DFT results

Formula & Symmetry & Case & Method & Result \\
\hline
Pr$_2$Ni$_3$Ge$_5$(101) & Ibam & nonmagnetic calculation & r2SCAN & work function 3.91 eV \\
K2Ca2Ge2O7 & P-31m & (10-10) surface & r2SCAN & ionization energy 4.42 eV \\